DFT results

Crystal; Space group; Case; Method; Remark; Highest zone-center phonon frequency [cm-1]
GaInCu2O4; P2/m; uniaxial [100] strain of -1%; PET-MAD-S 1.6 (machine-learned potential); without LO-TO splitting; 688